An In atom (neighbours O at 2.06, 2.09, 2.17, 2.17 and 2.23 Å; nearest metal In at 3.09 Å; 2.61 Å from the defect) at an O vacancy (charge +2; the missing O was bonded to 3 In and 1 Ga; nearest metals In at 2.4 Å, In at 2.4 Å, Ga at 2.5 Å, In at 2.6 Å and Ga at 3.1 Å) in amorphous indium gallium oxide with an atomic In:Ga ratio of 1:1 was studied in LAK ΔSCF on r2SCAN geometries (remark: not checked against measurements; a learned potential made the glass; includes a lasting rearrangement of the glass; without the cell's charged background, about 0.2 eV higher per unit of positive charge), where its core-level In 3d binding-energy shift (relative to its element's mean in the defect-free film) equals 0.23 eV.